Computed values

compound  symmetry  system  theory  remark  result
Ru(0001)-(2×2)-O (0.25 ML, hcp sites) after adsorption of 11.9 F/nm²  -  1.01 nm² surface cell  r2SCAN+rVV10  a rebuilt layer, which a real surface needn't reach; from a provisional projection  mean ICOHP for F-Ru pairs where the added F binds to 1 Ru -4.61 eV; mean ICOBI per F–Ru bond, added F with 1 Ru neighbours 0.61
reaction MoOCl4* + SiH3* → MoOCl3* + SiH3Cl* on Si-terminated hexagonal MoSi2(10-11)  -  -  optB88-vdW//rev-vdW-DF2  the same calculation in rev-vdW-DF2 missed its lab check; close to its periodic image, so may depend on the cell's size; only an estimate, as no saddle converged; further bonds break past the saddle  transition-state energy relative to the separately adsorbed reactants 1.77 eV
MoTe₂ (2H, freestanding monolayer) with an in-plane pair of adjacent V_Te defects  -  -  HSE06 hybrid DFT  the spin is unsure; such sites, shapes and spins missed their lab check  M_tot (spin only, q = -2) 4 Bohr magnetons
amorphous HfO2 with 6.7 F per nm²  -  ligand transfer F* + Zn(C2H5)2 → C2H5* + ZnF(C2H5), which hands C2H5 to a top Hf atom (originally bonded to 5 F and 1 O), 1.19 nm² cell  r2SCAN+rVV10  one patch of a glass that a learned potential made; the surface is metastable, as it has a lower form  d(C–Hf) of the new bond in the product 2.19 angstrom
gas-phase protolysis WH2Cp2 + N2H4 → WH2(NH2NH)Cp + CpH  -  -  transition-state theory with Eckart tunneling on r2SCAN-D4//ωB97X-D3(BJ)  the same calculation in ωB97M-V missed its lab check on rates  decadic logarithm of the reaction rate constant in cm³ per molecule per second at 100 °C in the high-pressure limit -32.4; decadic logarithm of the reaction rate constant in cm³ per molecule per second at 200 °C in the high-pressure limit -28.6; decadic logarithm of the reaction rate constant in cm³ per molecule per second at 300 °C in the high-pressure limit -26.1; decadic logarithm of the reaction rate constant in cm³ per molecule per second at 400 °C in the high-pressure limit -24.3
bare Cu(111)  -  reaction [C6H13S]* + Ru(tmm)(CO)3 → [C6H13S]Ru(tmm)(CO)2* + CO (Ru(tmm)(CO)3 = tricarbonyl(trimethylenemethane)ruthenium) at a full inhibitor layer of hexanethiol (bound by HexSH → C6H13S* + ½ H2; 6.1 per nm²), 1.48 nm² cell, gas at 10 Pa  transition-state theory on optB88-vdW//r2SCAN+rVV10  not checked against measurements; a structure isn't fully relaxed; from a constrained structure, not a true saddle; its electronic state is in doubt; with estimated vibrations  log k (base 10, k in s⁻¹) for the surface reaction from the adsorbed state at 250 °C -79.8
amorphous In-Ga-Zn oxide (In:Ga:Zn = 1:3:2)  -  Ga atom (bonded to 4 O; 2.47 Å from the defect) at interstitial H (charge +1; as a hydroxyl; nearest metals Ga at 2.5 Å, Zn at 2.6 Å, Zn at 2.6 Å, Zn at 2.7 Å and Zn at 2.7 Å)  HSE06 on r2SCAN geometries  such values missed their lab check; a learned potential made the glass  quadrupole interaction constant C_Q of the ⁷¹Ga nucleus 21.1 MHz
tetragonal Zr₂Cu  -  relaxed using the r2SCAN functional  r2SCAN meta-GGA  the lattice has imaginary phonons at 295 K in one or more functionals  (ρ₀λ)_a, constant mean free path 14.0 ×10⁻¹⁶ Ω m²; ρλ along the c axis at constant λ 22.6 ×10⁻¹⁶ Ω m²; resistivity scaling figure of merit ρλ (constant-λ approximation, from orientation-averaged σ) 16.0 ×10⁻¹⁶ Ω m²
monoclinic Ga₂O₃  -  N_O defect, 1 × 10²⁶ m⁻³ uncharged defects, 1 unpaired electron each, on triply coordinated O sites with two tetrahedrally coordinated Ga neighbors  HSE06 (partly with r2SCAN force constants) + T-matrix and Boltzmann transport  the same calculation in r2SCAN missed its lab check; leaves out scattering by the defect's spin or reorientation  mean phonon-defect scattering rate τ⁻¹ at a frequency of 1.5 THz 0.086 ns⁻¹; mean phonon-defect scattering rate τ⁻¹ at a frequency of 2 THz 0.30 ns⁻¹; mean phonon-defect scattering rate τ⁻¹ at a frequency of 3 THz 1.3 ns⁻¹; mean phonon-defect scattering rate τ⁻¹ at a frequency of 4 THz 6.1 ns⁻¹; mean phonon-defect scattering rate τ⁻¹ at a frequency of 6 THz 18 ns⁻¹
clean (0001) face of Al₂O₃ in the alpha phase  -  C atom (bonded to H, C and N; C-C 1.37 Å, C-N 1.37 Å) of intact adsorbed pyrrole, areal coverage of 0.73 per square nanometer  HSE06 ΔSCF on r2SCAN+rVV10 geometries  -  C 1s XPS binding energy referred to the vacuum level of the surface before adsorption and calibrated to a single measured peak 290.78 eV
amorphous InGaZnO₄ generated with a cooling rate of 3 K/ps  -  O atom (neighbours Ga at 1.90 Å (which has 4 O), Zn at 1.99 Å (4 O), Zn at 2.19 Å (5 O), In at 2.25 Å (6 O)), non-defective cell, melt-quench realization 2  r2SCAN meta-GGA  not checked against measurements; a learned potential made the glass  initial-state O 1s core-level binding energy shift relative to the O average in the defect-free film 0.52 eV
reaction NH₂* + O* → NH* + OH* on the Al/Ir-terminated IrAl(110) surface  -  -  RPBE//rev-vdW-DF2  not checked against measurements  reaction energy with each species adsorbed separately 0.27 eV
Si(100)-(2×1), with one F on each dimer atom  -  etch step (*Si)SiF3 + F(g) → *Si• + SiF4(g) (F• breaking the last Si-Si back bond; once the site has reacted with 2 F2; Ge in place of one of the site's Si neighbours), 1.18 nm² cell  r2SCAN+rVV10  -  ZPE(separated products) − ZPE(separated reactants) 0.05 eV
tetragonal HfSiO₄  I4₁/amd, no. 141  V_O defect, charge -1, spin 1/2, about Cs symmetry, nucleus: Si with 4 O at 1.59 to 1.64 Å, 3.16 Å from the atom with the most spin  PBEsol on HSE06 geometries  this charge is never the stable one  spin-up minus spin-down electron count in the atom's Voronoi cell 0.009 electrons
OH-covered anatase TiO₂(001) with 4.7 nm⁻² on-top OH, after one-for-one Br-for-OH exchange of 3.1 OH nm⁻²  -  1.28 nm² surface cell  r2SCAN+rVV10  from a provisional projection  mean ICOHP for Br-Ti pairs where the added Br binds to 2 Ti -2.51 eV; mean ICOBI per Br–Ti bond, added Br with 2 Ti neighbours 0.48
amorphous In-Ga oxide (In:Ga = 2:1)  -  In atom (bonded to 6 O at 2.14 to 2.44 Å), defect-free, quenched sample 2  LAK on r2SCAN geometries  such values missed their lab check, which had only other elements; a learned potential made the glass; the sign means little, as η is near 1  ¹¹⁵In quadrupolar coupling constant C_Q 200 MHz
one added water molecule (whole or as two hydroxyls) in amorphous Ga-Zn oxide (Ga:Zn = 1:5)  -  Fermi level at the conduction band minimum, against water vapour  HISS  a learned potential made the glass; not checked against measurements, and a related check on crystals missed; without dispersion  standard deviation over sites beside voids of the formation energy (charge 0, as two hydroxyls) 0.36 eV; standard deviation over sites beside voids of the formation energy (charge 0, as a whole molecule) 0.28 eV
gaseous Fe(CO)⁻  -  quartet, anion of: carbonyliron  B2GP-PLYP-D3(BJ)//ωB97X-D3(BJ)  the doublet is spin-contaminated, so the true gap may differ much  ΔE_el(quartet → doublet) 0.61 eV
4H-SiC  -  (V_Si + O_C) complex, at the h site of C and the k site of Si, spin moment 1 μB in charge state -1 and 0 μB in charge state -2  r2SCAN meta-GGA  the carrier changes its orbital on the way; such barriers missed their lab check, and real ones can be far lower  E_b,n (classical, CC diagram, q = -1 before capture) 0.05 eV; nonradiative electron capture barrier in the Marcus approximation, charge state -1 before capture 0.07 eV; Marcus hole-capture barrier, q = -2 2.16 eV
an interstitial O2 molecule in amorphous In-Ga-Zn oxide (In:Ga:Zn = 10:1:1)  -  at a site beside a void where it rests at charge 0 as a triplet O2 molecule, with O bonded to no metal, and O bonded to no metal, Fermi level at the conduction band minimum, against O2 gas  HSE06 (relaxed in HSE06)  a learned potential made the glass; not checked against measurements, and a related check on crystals missed; without dispersion; one site in one model; includes a lasting rearrangement of the glass  formation energy in charge state -2 0.56 eV
one B atom on free-standing monolayer h-BN with a divacancy  -  -  rev-vdW-DF2 on r2SCAN+rVV10 geometries  barely checked against measurements  adsorption energy at the most favorable site (isolated-atom reference, positive if exothermic) 9.81 eV; energy relative to an adatom on the pristine sheet (at its deepest site) -9.15 eV
Pca2_1 Hf₀.₅Zr₀.₅O₂ (101) slab in vacuum (8 cation layers)  -  polar axis c, Hf and Zr in alternate planes, at -3% biaxial strain, bare, faces named by its polarization as cut  r2SCAN+rVV10  not checked against measurements; the film left that phase as it relaxed, and what it became depends on the search  cation layer 1–2 spacing (numbering from the +P face) 1.729 angstrom; cation layer 2–3 spacing (numbering from the +P face) 2.014 angstrom; cation layer 3–4 spacing (numbering from the +P face) 2.018 angstrom; cation layer 4–5 spacing (numbering from the +P face) 1.964 angstrom; cation layer 5–6 spacing (numbering from the +P face) 2.036 angstrom; cation layer 6–7 spacing (numbering from the +P face) 2.004 angstrom
hexagonal Lu₅Ge₃  P6₃/mcm, no. 193  relaxed using the r2SCAN functional  HSE06 + Boltzmann transport with a constant relaxation time  the same calculation in r2SCAN missed its lab check on Hall coefficients for a constant mean free path  initial slope dρ_H/dB of the ordinary Hall resistivity for B ∥ a at 295 K (negative if electron-like) -14.3 ×10⁻¹⁰ m³/C; ordinary weak-field Hall coefficient at 295 K with the field along the c axis (negative for electron-like carriers) -25.2 ×10⁻¹⁰ m³/C; orientation-averaged normal Hall coefficient at 295 K (low field, negative for n-type conduction) -17.9 ×10⁻¹⁰ m³/C
Si-terminated fluorite CoSi₂(111)/C/Si-terminated fluorite CoSi₂(111) junction with 11.4 C atoms/nm²  -  lower layer first, close-packed directions parallel, aligned electrodes  PBEsol + Landauer transport  the same calculation in r2SCAN missed its lab check on sharp joins of pure metals; an idealized interface; a lower structure may exist  area-specific resistance 2.65 fΩ m²; mean electron reflectivity 68.9 %; specific Landauer conductance (per unit area) 0.2602 ×10¹⁵ S/m²
the gas-phase silylation IrH(CO)4 + Si2H6 → Ir(SiH3)(CO)4 + SiH4  -  -  r2SCAN-D4//ωB97X-D3(BJ)  not checked against measurements  enthalpy change from reactants to products at 298 K -32.9 kJ/mol
thiophene adsorbed on α-cristobalite SiO2(101) with 2.4 OSiMe3 and 2.4 OH per nm²  -  associative (non-dissociative) adsorption at 0.61 nm⁻²  RPBE-D3//r2SCAN+rVV10  not checked against measurements; one of several forms of this termination  adsorption energy (negative if bound) -0.47 eV
m-ZrO₂ (111) slab in vacuum (P21/c, 3 cation layers)  -  clean slab  r2SCAN+rVV10  not checked against measurements; the k-mesh can miss a band edge  VBM depth below the mean vacuum level of the two faces 7.06 eV; E_ea averaged over the two sides 2.85 eV; calculated band-gap energy (counting any surface states) 4.20 eV
gas-phase reaction AlI3 + HF → AlFI2 + HI  -  -  CCSD(T)//PBE0-D3(BJ)  -  reaction enthalpy change, ΔH_rxn (298 K) -32.6 kJ/mol
diffusion of the Al self-interstitial along the coincidence interface of NiAl(110) with two sheets of graphene  -  matched at 9:20 surface cells, rotated by 30°, graphene strained by 0.8% and -1.2%  rev-vdW-DF2  the same calculation in r2SCAN missed its lab check; an idealized interface; the defect's lowest form includes an antisite, and might come apart  segregation energy referenced to the identical defect in bulk NiAl (negative values favor segregation) -4.32 eV
Re3Ge7  Cmcm  r2SCAN structure, axes a < b < c  r2SCAN with spin–orbit coupling  -  G/A (ballistic) across (001) 0.0628 ×10¹⁵ S/m²; G/A (ballistic) across (100) 0.160 ×10¹⁵ S/m²; G/A (ballistic) across (010) 0.0718 ×10¹⁵ S/m²; G/A (ballistic) across (110) 0.151 ×10¹⁵ S/m²; G/A (ballistic) across (101) 0.159 ×10¹⁵ S/m²; G/A (ballistic) across (011) 0.0697 ×10¹⁵ S/m²
splitting of a free ZrF₃(NH₂) molecule into neutral ZrF₂(NH₂) and F fragments  -  -  CCSD(T)//ωB97X-D3(BJ)  not checked against measurements  energy required to break the bond at T = 0 K 6.69 eV
free-standing defect-free H-phase MoS₂ monolayer with one Cu adatom, at 6% biaxial tensile strain  -  -  HSE06+rVV10 on r2SCAN+rVV10 geometries  the same calculation in r2SCAN+rVV10 missed its lab check  adsorption energy at the most stable site, relative to the isolated atom (positive = bound) 2.37 eV; energy at the penetration transition state, referenced to the free atom -0.32 eV